DFT results

| Formula | Method | Remark | Unit cell dimension a [Å] | Unit-cell parameter b [Å] | Lattice constant c [Å] |
|---|---|---|---|---|---|
| double perovskite OsScCa$_2$O$_6$ | HSE06 hybrid DFT | not the ground state | 5.448 | 5.604 | 9.492 |